[HSE06] Ni2TaP2, (11-20) thin film, around 15 Å in thickness, indices relative to the ordered structure's axes, outermost Ni exchanged for Co: density of states N(E) averaged over approximately EF ± 0.2 eV = 0.269 states/eV per atom, spin polarisation in the vicinity of the Fermi level = 5.75 %, largest single-site spin moment (m_max) = 1.585 μB
[PBEsol] ScIrGa (P-62m), (10-10) surface, 12.1 Å film: density of states N(E) averaged over approximately EF ± 0.2 eV = 0.705 states/eV per atom
[MS-B86bl] mitrofanovite Pt3Te4 (R-3m), (11-20) surface, 8.0 Å film: density of states N(E) averaged over approximately EF ± 0.2 eV = 0.351 states/eV per atom
[HISS+SOC] LaRuSi2 (P21/m), (010) surface, 8.2 Å film: density of states N(E) averaged over approximately EF ± 0.2 eV = 0.284 states/eV per atom
[HSE06] HgSnBi2 (Fm-3m), (110) surface, 5.4 Å film (remark: doubtful): density of states N(E) averaged over approximately EF ± 0.2 eV = 0.275 states/eV per atom
[PBEsol] VTa2C2, (11-20) thin film, around 9 Å in thickness, indices relative to the ordered structure's axes, outermost Ta exchanged for Nb: density of states N(E) averaged over approximately EF ± 0.2 eV = 0.600 states/eV per atom, spin polarisation in the vicinity of the Fermi level = 10.31 %, largest single-site spin moment (m_max) = 0.064 μB
[optB88-vdW] Cu7Nb6 (10-11) surface (R-3m), 12.6 Å thick film: density of states N(E) averaged over approximately EF ± 0.2 eV = 0.958 states/eV per atom
[rMS-RPBEl] SnAu2Ba (10-10) surface (R-3m), 8.2 Å thick film: density of states N(E) averaged over approximately EF ± 0.2 eV = 0.346 states/eV per atom
[HSE06] Ag2CuIn4 (C2/m), (001) surface, 16.2 Å film: density of states N(E) averaged over approximately EF ± 0.2 eV = 0.383 states/eV per atom
[HSEsol+SOC] Sr4Sb2N, (100) thin film, around 10 Å in thickness, indices relative to the ordered structure's axes, outermost Sb exchanged for P: density of states N(E) averaged over approximately EF ± 0.2 eV = 0.805 states/eV per atom
[mBEEF] Al3Y2Si2 (001) surface (C2/m), 6.4 Å thick film: density of states N(E) averaged over approximately EF ± 0.2 eV = 0.243 states/eV per atom
[PBEsol] HfCoAl2, (001) film, about 13 Å thick (on the ordered crystal's own axes): density of states N(E) averaged over approximately EF ± 0.2 eV = 0.453 states/eV per atom
[OFR2] VTi3C2Sb2 (P3m1): density of states N(E) averaged over approximately EF ± 0.2 eV = 0.505 states/eV per atom
[LDA] Ni3Mn (I4/mmm) (remark: not the ground state): density of states N(E) averaged over approximately EF ± 0.2 eV = 1.723 states/eV per atom, average Fermi velocity = 1.667 10⁵ m/s, spin polarisation in the vicinity of the Fermi level = 38.55 %, largest single-site spin moment (m_max) = 2.399 μB [experimental value: Ni3Mn (Pm-3m): ordered moment 3.18 μB (powder, for Mn, ordered, W = 0.905, neutron diffraction)]
[HSE06] In3PAs2 (10-10) surface (P-3m1), 13.7 Å thick film: density of states N(E) averaged over approximately EF ± 0.2 eV = 0.376 states/eV per atom
[HSE06] InCoRhSc (110) surface (F-43m), 6.6 Å thick film (remark: doubtful): density of states N(E) averaged over approximately EF ± 0.2 eV = 0.386 states/eV per atom